Computed values

Q: What does r²SCAN+rVV10 give for Ba3Mg2P4 (C2/m)?
A: The mean Ba Bader volume is 27.5 Å^3, the mean Mg Bader volume is 6.9 Å^3 and the mean P Bader volume is 37.1 Å^3.

Task: estimate the r²SCAN result for BaRuZnH6 (P312).
Answer: shortest Ru–H bond length 1.70 Å, shortest Zn–H bond length 1.88 Å and shortest Ba–H bond length 2.50 Å